Calculated properties

Task: estimate the LAK on r²SCAN geometries result for an In atom (neighbours O at 2.07, 2.09, 2.27 and 2.31 Å; H at 1.80 Å; nearest metal In at 3.09 Å; 1.8 Å from the defect) at interstitial H (charge -1; as H on metal; nearest metals In at 1.8 Å, In at 2.0 Å, Ga at 2.9 Å, In at 3.1 Å and In at 3.3 Å) in amorphous indium gallium oxide with an atomic In:Ga ratio of 3:1 (remark: such values missed their lab check, which had only other elements; a learned potential made the glass; usually not the lowest form at this charge).
Answer: ¹¹⁵In quadrupolar coupling constant C_Q -274 MHz and quadrupolar asymmetry parameter η_Q 0.71